Calculated properties

Calculations on MoRu<sub>5</sub> (No. 65) (under 6 GPa) with r²SCAN yield a reflectivity R(λ = 589 nm) of 70.96 %, a RI at 589 nm of 3.653 and a RI at 193 nm of 0.756.